DFT results

Crystal	Space group	Functional	Result
MoMn3Pd12	P4/mmm	r2SCAN meta-GGA	saturation magnetization 0.72 T; spin polarization of the density of states at the Fermi level -16 %
rhombohedral ZnMnCr2O6	R3, no. 146	r2SCAN+U	saturation magnetization 1.07 T
hexagonal EuLuSi4N7	P63mc, no. 186	r2SCAN meta-GGA	saturation magnetization 0.54 T
cubic ScFe4Ru	F-43m, no. 216	r2SCAN meta-GGA	saturation magnetization 1.60 T; spin polarization of the density of states at the Fermi level 54 %